Calculated properties

compound & space group & functional & remark & result \\
\hline
P-43m Cu3TaTe4(110) on I-42d CuInSe2(110) & - & r2SCAN+rVV10 with HSE06 band edges & - & valence offset (film less substrate) 0.493 eV; conduction offset (film less substrate) 1.38 eV \\
P-31m Ta2N(10-10) on P63/mmc Ru(10-11), fit 3 & - & r2SCAN+rVV10 & - & work of separation 4.84 J/m²; shortest distance across 2.24 Å; contact potential -0.807 eV \\
Pb/amorphous Al$_{2}$O$_{3}$ interface & - & DFT-r2SCAN & a learned potential made the glass; this method failed a lab check: effective work function on HfO₂ & effective work function 4.16 eV \\
cubic TiN(100) covered by cubic YbHg(110) & - & r2SCAN+rVV10 & - & work of separation 1.48 J/m²; shortest distance across 2.42 Å; contact potential 0.613 eV \\
P-1 Ca2V2O7(101) on I222 Ag2BaSnS4(001) & - & r2SCAN+rVV10 & - & work of separation 0.675 J/m²; shortest distance across 2.64 Å; interface dipole -1.01 eV \\
paraelectric BaAl$_{2}$O$_{4}$(0001) covered by fcc Pd(111) & - & r2SCAN+rVV10 & - & shortest distance across 2.12 Å; interface dipole 0.861 eV \\
P4/nmm Ta2Se(001) on Fm-3m Cu(100) & - & r2SCAN+rVV10 & - & work of separation 1.03 J/m²; shortest distance across 2.44 Å; contact potential -0.780 eV \\
Hf$_{2}$TiN$_{2}$ & C2/m & DFT-r2SCAN & - & formation energy -1.61 eV/atom \\
Fm-3m GdSb(100) on Pnma Ni2Si(101) & - & r2SCAN+rVV10 & - & work of separation 2.05 J/m²; shortest distance across 2.42 Å; contact potential -0.959 eV \\
orthorhombic Sc$_{2}$S$_{3}$(001) covered by TaN(10$\bar{1}$0) (P$\bar{6}$m2) & - & r2SCAN+rVV10 & - & shortest distance across 2.36 Å; interface dipole 0.654 eV \\
tetragonal TlInSe$_{2}$(110)/cubic BAs(111)A interface, fit 2 & - & r2SCAN+rVV10 with HSE06 band edges & - & valence offset (film less substrate) -0.543 eV; conduction offset (film less substrate) -1.35 eV \\
rhombohedral RbErS$_{2}$(10$\bar{1}$4) covered by monoclinic BaBiO$_{3}$(10$\bar{1}$), fit 2 & - & r2SCAN+rVV10 & - & work of separation 0.812 J/m²; shortest distance across 1.66 Å; interface dipole 0.194 eV \\
Fd-3m HfMo2(100) on P42/nmc HfO2(100) & - & r2SCAN+rVV10 & this method failed a lab check: work of separation & work of separation 2.43 J/m² \\
Fm-3m TiN(100) on Cmcm VB(010) & - & r2SCAN+rVV10 & - & work of separation 6.02 J/m²; shortest distance across 1.96 Å; contact potential -1.14 eV \\
trigonal boria-type B$_{2}$O$_{3}$(01$\bar{1}$1) covered by Cu$_{3}$Au(111) & - & r2SCAN+rVV10 & - & spacing 2.51 Å \\
Fm-3m Pd(111) on P63/mmc WS2(0001) & - & r2SCAN+rVV10 & this method failed a lab check: work of separation & work of separation 1.24 J/m² \\